Calculated properties

When Sr2Ga3Al [P-6m2] is calculated with r2SCAN-L, the calculated band-gap energy is 0.00 eV.
We ran HSE06 on Ga2InAuLa [C2, no. 5] and found that its calculated band-gap energy is 0.00 eV.
When Cs2KRbS2 [P-4m2] is calculated with HSE06, the calculated band-gap energy is 2.83 eV.
When WZr4HfN6 [P3m1, no. 156] is calculated with r2SCAN+SOC, the calculated band-gap energy is 0.00 eV.
We ran r2SCAN+SOC on Nb6CN2 [P-31m, no. 162] and found that its calculated band-gap energy is 0.00 eV.
When AlN [Fm-3m] (-1.2% biaxial strain in the (001) plane) is calculated with HSE06, the calculated band-gap energy is 6.01 eV. In experiments on unstrained AlN (phase not stated), the band gap is 6.28 eV (5 K, direct, optical absorption).
When SnHf2SSe5 [P3m1, no. 156] is calculated with DD-r2SCANH, the calculated band-gap energy is 1.30 eV.
We ran TM on BiSb3STe5 [Pm] (+2.4% uniaxial strain along [001], other dimensions held) and found that its calculated band-gap energy is 0.36 eV.